Computed values

Q: What does r²SCAN give for Ti4MoC5 [No. 194]?
A: The formation enthalpy is -0.85 eV/atom.

Q: What does GGA-PBEsol give for Sc4PSe3 [No. 65]?
A: The formation enthalpy is -1.71 eV/atom.

Q: What does optB86b-vdW give for Ge2Se3 [P21/c]?
A: The formation enthalpy is -0.17 eV/atom.

Q: What does r²SCAN+rVV10 give for Li3Cd2In3 [R3m]?
A: The formation enthalpy is -0.23 eV/atom.

Q: What does r²SCAN give for La3HfSb5 [P63/mcm]?
A: The formation enthalpy is -1.20 eV/atom.

Q: What does HSE give for BaYCuSe3 [No. 63]?
A: The formation enthalpy is -1.83 eV/atom.

Task: estimate the r²SCAN result for MgTaRu2 [No. 225].
Answer: formation enthalpy -0.39 eV/atom

Task: estimate the r²SCAN0 result for MgGaF5 [No. 2].
Answer: formation enthalpy -3.35 eV/atom

Q: What does r²SCAN give for Pd2Ge [No. 62]?
A: The formation enthalpy is -0.52 eV/atom.

Task: estimate the r²SCANh result for Cd2Zn2Te3Se [No. 5].
Answer: formation enthalpy -0.66 eV/atom

Task: estimate the r²SCAN result for LiGaGe [No. 186].
Answer: formation enthalpy -0.32 eV/atom

Q: What does r²SCAN give for BaPtIn6 [P4/mmm]?
A: The formation enthalpy is -0.53 eV/atom.

Task: estimate the r²SCAN result for Ti6C3O2 [No. 12].
Answer: formation enthalpy -1.68 eV/atom

Q: What does r²SCAN+rVV10 give for BiIn2S4 [No. 74]?
A: The formation enthalpy is -0.55 eV/atom.

Task: estimate the HSE06+D3 result for CuMg2InS4 [No. 121].
Answer: formation enthalpy -1.10 eV/atom

Task: estimate the r²SCAN result for Co6Si2B [No. 189].
Answer: formation enthalpy -0.24 eV/atom

Q: What does r²SCAN give for CuMg4O5 [No. 139]?
A: The formation enthalpy is -2.49 eV/atom.

Q: What does r²SCAN give for CuMnGaS3 [No. 8]?
A: The formation enthalpy is -0.82 eV/atom.

Q: What does r²SCAN give for Li2Ca2Sn3 [No. 63]?
A: The formation enthalpy is -0.56 eV/atom.

Q: What does r²SCAN give for ScHf2Ga3 [No. 44]?
A: The formation enthalpy is -0.61 eV/atom.

Task: estimate the r²SCAN result for SiAsN3 [No. 4].
Answer: formation enthalpy -0.23 eV/atom

Task: estimate the r²SCAN+rVV10 result for CaAl2Se4 [No. 66].
Answer: formation enthalpy -1.40 eV/atom

Task: estimate the r²SCAN+rVV10 result for CsZnBr3 [Pnma].
Answer: formation enthalpy -1.49 eV/atom

Q: What does r²SCAN give for CdTl8 [No. 139]?
A: The formation enthalpy is 0.03 eV/atom.

Q: What does r²SCAN+rVV10 give for CdBi2 [P-3m1]?
A: The formation enthalpy is 0.09 eV/atom.

Task: estimate the r²SCAN+U result for CaMg4O2(AsO4)2 [P-1] (no spin).
Answer: formation enthalpy -2.43 eV/atom

Measurements on Li2Si2O5 (phase not stated) find a formation enthalpy of -586.8 kcal/mol (single crystal, 298 K).
Task: estimate the HSE result for Li2Si2O5 [No. 60].
Answer: formation enthalpy -2.73 eV/atom

Q: What does r²SCAN+rVV10 give for La4Ni3Sb8 [No. 121]?
A: The formation enthalpy is -0.91 eV/atom.

In experiments on ZnO (P63mc), the formation enthalpy is -348 kJ/mol (zincite, 298 K).
Task: estimate the HSE result for ZnO.
Answer: formation enthalpy -1.54 eV/atom

Q: What does r²SCAN give for Cs2HfO3 [No. 63]?
A: The formation enthalpy is -2.70 eV/atom.

Q: What does r²SCAN give for Cd3Ti2O7 [No. 36]?
A: The formation enthalpy is -2.29 eV/atom.

Task: estimate the r²SCAN+rVV10 result for Sr3Al2As4 [C2/c].
Answer: formation enthalpy -1.17 eV/atom